{"formula": "α-cristobalite SiO2(101) surface with 4.9 single silanol groups per nm²", "case": "band of the skeletal bend at CH bonded to two C and Hf (mixed with the skeletal bend at Hf bonded to 11 C and O; the highest in wavenumber of 3 such; 2 modes per cell) at the reacting site after the step O-H* + Hf(MeCp)2Me(OMe) → O-Hf(MeCp)2Me* + MeOH, in-plane cell area of 1.6 nm²", "xc": "rev-vdW-DF2", "remark": "not checked against measurements; the product may have lower forms", "surface-normal component of the infrared intensity per cell [km/mol]": 0.5}